Calculated properties

PBEsol + non-self-consistent spin-orbit coupling on rescaled r2SCAN geometries run on MoSi₂ [I4/mmm, no. 139], freestanding nanowire (growth direction [001], diameter 1.02 nm), 48-atom Mo₁₆Si₃₂ repeat unit finished: density of states at the Fermi level = 0.394 states/(eV atom)
ωB97M-V/SMD//B3LYP-D4 run on third intermediate in the aqueous cleavage of the Si-O bond of SiF3-OAs(OH)2 (a cluster model of arsenic-doped oxide) by water (helped by H3PO4), 3 further explicit waters, etchant at 1 mol/L, associative path; at this point: adduct finished: Si(central)–O(leaving) Wiberg index = 0.47, intrinsic atomic orbital (IAO) charge on the Si center = 2.03 e, IAO partial charge of the leaving oxygen atom = -0.79 e
harmonic transition-state theory on optB88-vdW//rev-vdW-DF2 run on WF₅_ads + AlH₃F_ads → WHF₅_ads + AlH₂F_ads over W(110) (remark: the same calculation in rev-vdW-DF2 missed its lab check on barriers; only an estimate, as no saddle converged; further bonds break past the saddle) finished: log10(k_f/s⁻¹) at 200 °C, per site at unit coverages = 1.8, log10(k_f/s⁻¹) at 300 °C, per site at unit coverages = 3.8, log10(k_f/s⁻¹) at 400 °C, per site at unit coverages = 5.2, log10 k_b (s⁻¹ per site, unit coverages) at 300 °C = 13.1
r2SCAN run on 4H-SiC [P63mc], Os on Si's site, on the quasi-cubic site of Si, net spin 1 μB at charge +1 and 0 μB at charge 0, in a metastable form at charge 0 (remark: from an extrapolated curve; such barriers missed their lab check, and real ones can be far lower) finished: height of the crossing point above the initial-state minimum in the configuration coordinate diagram, hole capture at q = 0 = 0.40 eV
rev-vdW-DF2 with HSE06 band edges run on diamond cubic Si [Fd-3m], Ta on Si's site, with the pure elements as reservoirs (remark: not checked against measurements) finished: ΔH_f (E_F = E_VBM + E_g/2) = 3.64 eV, ground-state defect charge for E_F − E_V = E_g/2 = 0.00 e
r2SCAN-D4//ωB97X-D3(BJ) run on gaseous Sr(allyl), name: (allyl)strontium (remark: not checked against measurements) finished: IE_v = 4.97 eV, adiabatic ionization energy = 4.91 eV, EA_vert = 0.63 eV, adiabatic electron affinity = 0.70 eV, anion vertical detachment energy = 0.72 eV
PBE0-D3(BJ)/SMD//B3LYP-D4 run on Ge-H hydrolysis of GeH₂(GeH₃)-H by H2O (Ge cluster model, aqueous), microsolvated by 3 additional waters, in pure water, direct adduct-free channel (remark: this method missed its lab check; ωB97M-V's barriers for Ge and SiGe are far above those from measured etch rates) finished: free energy of activation ΔG_act (25 °C, max. rise from reactants or any prior minimum) = 177.7 kJ/mol, base-10 logarithm of the per-bond Eyring rate (s⁻¹) in neat water at 25 °C = -18.3
r2SCAN run on TiSi₂ [Fddd, no. 70], C54 structure, axes b < a < c, in biaxial tension in (100), equal strains in the plane, free along its normal (remark: past the first instability in r2SCAN) finished: in-plane normal stress component parallel to [010] at the stress maximum (positive if tensile) = 26.1 GPa, tension-positive in-plane direct stress at right angles to [010] at the highest stress reached = 27.8 GPa, shortest Ti–Si bond length at peak stress among bonds present in the unstrained crystal = 2.74 Å, largest separation of initially neighbouring titanium and silicon atoms at the highest stress reached = 2.97 Å, shortest Si–Si bond length at peak stress among bonds present in the unstrained crystal = 2.56 Å, longest Si–Si bond length at peak stress (bonds as defined in the unstrained crystal) = 3.05 Å